Simulation summary

Calculations on PbBa2SiSe6 (No. 5) with PET-MAD-S 1.6 (machine-learned potential) (remark: doubtful: the cell and its end members may not have kept one structure) yield an E_mix (ref. BaSiSe3 and BaPbSe3, both C2/m) of 38.87 meV/atom.